Q: What does r2SCAN on r2SCAN+rVV10 geometries give for a Ru atom (in O4Ru; bonded to 4 O) of reacted RuO4 (turned into CH3O4Ru (with CH3 from the slab, on Si)) on low-cristobalite SiO2(101) with surface Si–CH3 species at an areal density of 4.9 nm⁻² (adsorbed at an areal density of 0.61/nm²) (remark: other products may be lower; less sure, as electrons probably drifted into a level that the hole pulls down)?
A: The atoms-in-molecules (AIM) charge on Ru with the core vacancy present and its charge counted is 1.51 e and the screening electrons gained by the adsorbate with the core hole (Bader count, which overstates charge transfer) is 0.43.

Q: What does r2SCAN give for AlP (F-43m) with Zn on 3.12% of the Al sites (7.6×10²⁰ cm⁻³) (periodic array of neutral dopants, at the undoped r2SCAN lattice, site symmetry -43m) (remark: not checked against measurements)?
A: The average distance from Zn to its nearest neighbors is 2.375 Å, the Zn offset from the regular lattice position is 0.00 Å and the mean undoped-host bond length at the substitution site is 2.372 Å.

Task: estimate the LDA on r2SCAN+rVV10 geometries result for Si in place of Hf paired with a vacancy of O at the 180° domain wall on (010) in polar orthorhombic (Pca21) HfO2 (with the tetragonal pattern kept and the polar layers in register, charge 0, defect at (0, 0, 0) and (0.25, -0.25, 0.25) of the non-polar parent's cell, 3-fold O site, one defect per 53 Å² of wall, wall moving with oxygen staying in its cation tetrahedron) (remark: not checked against measurements; may be far too low, as this method favours a form midway through the step).
Answer: E_b of the pristine domain wall (same wall area) 0.191 eV

Task: estimate the BEEF-vdW on rev-vdW-DF2 geometries result for an ordered monolayer of the alcohol C4H10O (R-OH → RO* + H*, R = butyl, H* on a surface anion) on bare tetragonal SrTiO3(001), TiO2-ended (4.95 molecules per square nanometre, with 3 in the computational cell) (remark: this kind of calculation missed its lab check; such changes were mostly too negative; protons moved, so the layer isn't quite the equation's product).
Answer: work function change upon coating (vacuum level shift, no band bending) -1.22 eV

Q: What does LAK on r2SCAN geometries give for an In atom (neighbours O at 2.18, 2.18, 2.19, 2.19, 2.21 and 2.27 Å; nearest metal Zn at 3.11 Å; 6.16 Å from the defect) at an O vacancy holding one H (charge 0; as H on metal; the missing O was bonded to 1 In and 3 Zn; nearest metals Zn at 1.9 Å, Zn at 2.2 Å, Zn at 2.2 Å, In at 2.7 Å and Zn at 3.1 Å) in amorphous oxide of In and Zn in the atomic ratio 1:5 (remark: a learned potential made the glass; it may ionize in a larger cell; this form is never the stable one in HSE06)?
A: The integrated s spin density within the atom's PAW sphere is 0.002 electrons, the atomic p spin population (PAW sphere) is 0.001 electrons and the d-projected spin population within the atomic PAW sphere is 0.001 electrons.

Task: estimate the PBEsol on r2SCAN geometries result for a Mn substitutional on Ta (MnTa) in TiTaN2 in I41/amd (ordered phase of the alloy) (remark: not checked against measurements).
Answer: Mn impurity formation energy, referenced to bulk Mn and bulk Ta 1.95 eV

Task: estimate the PBEsol on HSE06 geometries result for a P substitutional on Si neighboring a Mg substitutional on Si (PSi–MgSi) in 4H-SiC (4H polytype, charge 0, spin 1/2, on the quasi-cubic site of Si and the quasi-cubic site of Si, about C1 symmetry, nucleus: Si with 4 C at 1.85 to 1.89 Å, 1.85 Å from the atom with the most spin) (remark: the isotropic part lacks core polarization).
Answer: isotropic ²⁹Si hyperfine parameter A_iso 16.7 MHz and b(²⁹Si) (A∥ = a + 2b) -0.36 MHz

Task: estimate the HSE06 on r2SCAN geometries result for an O atom (bonded to 3 In and 1 Zn; 3.09 Å from the defect) at an O vacancy holding two H (charge 0; as two H on metals; the missing O was bonded to 2 In and 2 Zn; nearest metals In at 2.2 Å, In at 2.2 Å, Zn at 2.4 Å, Zn at 3.1 Å and Zn at 3.1 Å) in a-In–Ga–Zn–O with cation ratio In:Ga:Zn = 2:1:3 (remark: such values missed their lab check; a learned potential made the glass).
Answer: nuclear quadrupole coupling constant C_Q of ¹⁷O 4.49 MHz

Q: What does LAK on r2SCAN geometries give for cubic SrTiO3 (Pm-3m) with H on 4.17% of the O sites (2.1×10²¹ cm⁻³) (periodic array of neutral dopants, at the undoped r2SCAN lattice, no spin-orbit coupling) (remark: not checked against measurements)?
A: The E_F relative to the CB edge (undoped host, rigid bands, equal number of added electrons) is 0.214 eV and the rigid-band density of states at the Fermi level of the undoped host at the same electron concentration is 1.7e+22 per eV per cm³.

Task: estimate the HSE06 on r2SCAN geometries result for a Ga atom (bonded to 5 O; 3.92 Å from the defect) at an O vacancy (charge +2; the missing O was bonded to 1 Ga and 3 Zn; nearest metals Ga at 2.1 Å, Zn at 2.2 Å, Zn at 2.3 Å, Zn at 2.4 Å and Zn at 3.7 Å) in amorphous oxide of Ga and Zn in the atomic ratio 1:1 (remark: such values missed their lab check; a learned potential made the glass).
Answer: C_Q(⁷¹Ga) -21.0 MHz

Task: estimate the HISS result for interstitial C near the interface of SiO2 on 4H-SiC(1-100) (1.0 Å into the amorphous SiO2 from interface 1, bonded to 1 C + 1 O at charge +2, bonded to 1 O at charge -2) (remark: one site in one model; includes a wider rearrangement of the stack; its rebonding leaves an atom further out short of a bond; the same calculation in HSE06 missed its lab check).
Answer: thermodynamic charge-state transition energy (+1/0) measured from the valence band top of 4H-SiC 1.95 eV and thermodynamic charge-state transition energy (0/-1) measured from the valence band top of 4H-SiC 3.05 eV

Q: What does r2SCAN-D4//ωB97X-D3(BJ) give for the gas-phase dissociative ionization e⁻ + ScCp2(SH) → ScCp2⁺ + SH + 2 e⁻ (remark: not checked against measurements)?
A: The minimum energy thermochemically required for the reaction at 0 K is 9.01 eV.

Task: estimate the HSE06 result for a missing O atom neighboring a S substitutional on O (VO–SO) in beta-Ga2O3 in C2/m (most stable geometry for each charge state) (remark: the pair may not be bound; not checked against measurements).
Answer: change in defect formation energy at -1.5% volumetric strain under hydrostatic deformation, charge state +4, Fermi level at the VBM 274 meV, change in defect formation energy at +1.5% volumetric strain under hydrostatic deformation, charge state +4, Fermi level at the VBM -283 meV, formation enthalpy change of the defect in charge state +4 with -2% equibiaxial strain in the (001) plane, Fermi energy at the valence-band edge 175 meV, formation enthalpy change of the defect in charge state +4 with +2% equibiaxial strain in the (001) plane, Fermi energy at the valence-band edge 184 meV, change in defect formation energy at -1% strain under uniaxial stress along [100], charge state +4, Fermi level at the VBM -57 meV and change in defect formation energy at +1% strain under uniaxial stress along [100], charge state +4, Fermi level at the VBM 63 meV

Task: estimate the HSE06 on r2SCAN geometries result for a Ga atom (with a share of the trapped electrons; neighbours O at 1.88, 1.88 and 1.99 Å; nearest metal Zn at 2.50 Å; 2.54 Å from the defect) at interstitial H (charge -1; as a hydroxyl; nearest metals Zn at 2.3 Å, Zn at 2.4 Å, Zn at 2.5 Å, Ga at 2.5 Å and Zn at 2.7 Å) in amorphous oxide of Ga and Zn in the atomic ratio 1:5 (remark: such values missed their lab check; a learned potential made the glass; metals trap two of the electrons, and in HSE06 such forms are almost never as stable as charge +1; includes a lasting rearrangement of the glass).
Answer: C_Q(⁷¹Ga) -23.7 MHz and quadrupolar asymmetry parameter η_Q 0.52

Q: What does RPBE give for diffusion of the interstitial N along the Σ9 (221)[1-10] symmetric tilt grain boundary in CsCl-type RuAl (remark: not checked against measurements)?
A: The migration activation energy E_a,m parallel to [1-10] is 1.27 eV, the migration activation energy E_a,m parallel to [11-4] is 1.88 eV, the lowest-direction migration energy relative to bulk is -0.37 eV and the migration barrier in the easiest direction minus the bulk's, plus the segregation energy is -1.02 eV.

Q: What does optB88-vdW//rev-vdW-DF2 give for CHC(O)CCHO/Ir(100) (remark: the same calculation in rev-vdW-DF2 missed its lab check)?
A: The E_f [CH4(g)/H2O(g)/H2(g) reference] is 3.96 eV.

Q: What does r2SCAN+rVV10//rev-vdW-DF2 give for the reaction Cu(hfac)(vtms)* + H* → Cu(vtms)* + Hhfac* on Cu(111) (Hhfac: hexafluoroacetylacetone (enol), hfac: hexafluoroacetylacetonate, vtms: vinyltrimethylsilane, SiC5H12) (remark: this method puts whole depositions too far uphill)?
A: The reaction energy with each species adsorbed separately is 0.72 eV.

Q: What does r2SCAN give for an O atom (bonded to 2 In, 1 Ga and 1 Zn; 2.78 Å from the defect) at an O vacancy with one H 2.3 Å away (charge -1; as H on metal; the missing O was bonded to 1 In and 2 Ga; the metals nearest to the vacant site are Ga at 1.7 Å, In at 1.7 Å, Ga at 2.2 Å, Zn at 3.2 Å and In at 3.2 Å) in a-In–Ga–Zn–O with cation ratio In:Ga:Zn = 2:1:1 (remark: not checked against measurements; a learned potential made the glass; it may ionize in a larger cell; metals trap two of the electrons, and in HSE06 such forms are almost never as stable as charge +1; without the cell's charged background, about 0.2 eV higher per unit of positive charge; with the core hole its sign may differ)?
A: The O 1s binding energy shift in the initial-state approximation, relative to the O mean in the pristine film is 0.57 eV and the O 1s binding energy shift in the initial-state approximation, relative to the same atom without the defect is 0.20 eV.

Task: estimate the r2SCAN result for GeTe in R3m (polar rhombohedral structure, in uniaxial strain normal to (11-20), lateral lattice held).
Answer: d(Ge–Te) of the most stretched bond at tensile strain ε = 0% 3.297 Å, d(Ge–Te) of the most stretched bond at tensile strain ε = 1.2% 3.318 Å and d(Ge–Te) of the most stretched bond at tensile strain ε = 3% 3.355 Å

Q: What does PBEsol on HSE06 geometries give for a Sc substitutional on Mg neighboring a Sc substitutional on Mg (ScMg–ScMg) in MgO in Fm-3m (charge +1, spin 1/2, about D2h symmetry, nucleus: Sc with 6 O at 2.11 to 2.17 Å, part of the defect and with the most spin, mean of 2 alike) (remark: transition-metal guests' couplings missed their lab check; the orbital term is left out, and may be large)?
A: The isotropic component of the ⁴⁵Sc hyperfine interaction is -37.4 MHz and the ⁴⁵Sc dipolar hyperfine coupling constant T (A_∥ = a_iso + 2T) is -21.1 MHz.

Q: What does r2SCAN on HSE06 geometries give for Ca on Al's site next to Si on Al's site in wurtzite AlN in P63mc (charge +1, spin 1/2, about C1 symmetry, nucleus: Si with 4 N at 1.72 to 1.79 Å, part of the defect, 5.26 Å from the atom with the most spin) (remark: the isotropic part lacks core polarization)?
A: The isotropic ²⁹Si hyperfine parameter A_iso is 0.08 MHz and the b(²⁹Si) (A∥ = a + 2b) is -0.12 MHz.

Q: What does PBEsol on HSE06 geometries give for a missing N atom neighboring a Be substitutional on Ga (VN–BeGa) in alpha-GaN (charge +1, spin 1/2, about C3v symmetry, nucleus: Ga with 4 N at 1.94 to 1.97 Å, 5.26 Å from the atom with the most spin, mean of 3 alike) (remark: this charge is never the stable one)?
A: The e²qQ/h for ⁶⁹Ga is 4.72 MHz and the Voronoi spin population of the atom is 0.002 electrons.

Q: What does transition-state theory on r2SCAN+rVV10 give for the reaction Mg-O + NH3 → Mg-NH2 + H-O of one molecule with one Mg-O bond in MgSiO3 (amorphous) (at one typical 2.09 Å bond of the attacked MgO5 unit, leaving-group O attached to 1 Si and 3 Mg, its other bonds at 91°, 95° and 104° to this one) (remark: not checked against measurements; a learned potential made the glass; other bonds change too; the search is unsure in glasses with a metal; includes the molecule's move from another atom, where it may react more easily; rough, as the saddle's unstable mode wasn't resolved; a higher saddle may lie on the way; no tunnelling or back reaction)?
A: The base-10 logarithm of the unimolecular rate constant in s⁻¹ for reaction of the pre-reactive complex at 400 °C is 9.1 and the base-10 logarithm of the unimolecular rate constant in s⁻¹ for reaction of the pre-reactive complex at 900 °C is 10.8.

Q: What does rev-vdW-DF2 give for CH3 adsorbed on Al-terminated γ-TiAl(110) precovered with 17.5 Al per nm² (supercell area of 1.37 nm²)?
A: The shortest C–Al bond length between adsorbate and surface is 2.00 Å and the r(C–H) within the adsorbate is 1.10 Å.